DFT results

Formula & Theory & Remark & Nearest-neighbor Mo distance at the lowest-energy site [Å] & Elevation above the unadsorbed surface's outermost atom at the energetically lowest site [Å] & Atoms-in-molecules (AIM) charge at the lowest-energy site [e] & Adatom local spin magnetic moment, magnitude, by Hirshfeld analysis at the energetically most favorable site [μB] \\
\hline
single W adatom on Pt-substituted Mo(110) (Pt in 1/4 of the top layer) & r²SCAN+rVV10 & the added element's arrangement is assumed & 2.42 & 1.61 & 0.08 & 0.00 \\